Simulation summary

formula & space group & system & method & density of states within about 0.4 eV of the Fermi level [states/eV per atom] & spin polarisation near the Fermi level [%] & largest spin moment on one atom [μB] \\
\hline
Ba$_3$FeBi$_2$O$_9$ & P-3m1, #164 & under 6 GPa pressure & r²SCAN & 0.077 & -22.59 & 3.839 \\